Calculated properties

amorphous In-Ga-Zn-O (In:Ga:Zn = 2:1:2), O atom (bonded to 1 In, 1 Ga and 1 Zn; 2.97 Å from the defect) at an O vacancy holding one H (charge +1; as H on metal; the missing O was bonded to 1 In, 1 Ga and 1 Zn; nearest metals Ga at 1.7 Å, In at 2.3 Å, Zn at 2.4 Å, In at 3.3 Å and Zn at 3.3 Å) by LAK on r2SCAN geometries (remark: such values missed their lab check; a learned potential made the glass) → ¹⁷O quadrupole coupling C_Q (eQV_zz/h) 3.65 MHz
amorphous In-Ga oxide (In:Ga = 1:5), Ga atom (bonded to 5 O at 1.88 to 2.06 Å), defect-free, quenched sample 4 by r²SCAN (remark: such values missed their lab check; a learned potential made the glass; the sign means little, as η is near 1) → gallium-71 quadrupolar coupling C_Q -9.0 MHz, electric field gradient asymmetry parameter 0.99
(2×1)-O on W(110), 0.5 ML, threefold hollow adsorption, band of the Hf-O stretch of O bonded to Hf and two W (mixed with the W-O stretch of O bonded to Hf and two W; one mode per cell) at the reacting site after the step HfCl4 → HfCl3* + Cl*, slab model with a cell area of 1.1 nm² by r2SCAN+rVV10 (remark: not checked against measurements; the product may have lower forms) → absolute IR intensity A per cell (E-field perpendicular to the surface) 37 km/mol
transition state of the gas-phase abstraction MoH2(EtCp)2 + CH3 → MoH2(cyclo[C(CHCH3)CHCHCHCH])(EtCp) + CH4, on the S = 1/2 spin surface by ωB97X-D3(BJ) → r(C–H) for the bond being broken 1.29 Å, Mayer bond order of the scissile carbon–hydrogen bond 0.53, forming C–H bond length 1.40 Å, Mayer bond order (MBO) of the C–H bond being formed 0.51
the aqueous cleavage of the Si-Si bond of SiH2(NH2)-SiH3 (a cluster model of silicon-rich nitride) by OH⁻, 3 further explicit waters, etchant at 1 mol/L, associative path by ωB97M-V/C-PCM//B3LYP-D4 (remark: this method missed its lab check) → ΔG(separated reactants → reactant complex) at 25 °C 31.0 kJ/mol, Gibbs free energy difference ΔG at 25 °C of transition state 1 (Si-O formation accompanied by H transfer) with respect to the sum of the isolated reactants 39.9 kJ/mol, ΔG for forming the first intermediate, an adduct, from the separate reactants at 25 °C 13.1 kJ/mol, ΔG(separated reactants → TS2) for Si–Si bond cleavage at 25 °C 19.8 kJ/mol, free energy of intermediate 2, with the bond cleaved and a new group on the centre, relative to the isolated reactants at 25 °C -8.3 kJ/mol, Gibbs energy ΔG of transition state 3 (hydrogen transfer step) with respect to infinitely separated reactants at 25 °C 0.6 kJ/mol
m-zirconium dioxide, Cl–Ge defect pair (Cl_O–Ge_Zr), most favourable atomic arrangement for each defect charge by HSE06 (remark: not checked against measurements) → (+1/-1) charge transition level above the VBM at -1.5% hydrostatic volume change 3.957 eV, (+1/-1) charge transition level above the VBM at +1.5% hydrostatic volume change 3.874 eV, Fermi level above E_V at which the stable charge state changes between +1 and -1, with +2% biaxial strain in the (001) plane 3.632 eV, defect level E(+1/-1) − E_v, uniaxially stressed along [100] to -1% strain 3.947 eV, defect level E(+1/-1) − E_v, uniaxially stressed along [100] to +1% strain 3.874 eV
initially bare 4H-SiC(11-20), after adsorbing 1.9 Br per nm², reaction 1/2 Br2(g) → Br(surface), 1.07 nm² cell by RPBE//r2SCAN+rVV10 (remark: r2SCAN+rVV10 missed its lab check on metals) → mean reaction energy between zero coverage and this coverage -1.37 eV
rutile titanium dioxide (space group P42/mnm, no. 136), Tc substitutional on Ti (Tc_Ti), spin magnetic moments of 1 and 2 μB in charge states +2 and +1, respectively by HISS (remark: depends on the cell's size; such values missed their lab check) → photon energy of vertical emission on electron capture at charge +2, if radiative 1.57 eV, optical ionization energy (vertical) for electron detrapping from charge +1 3.66 eV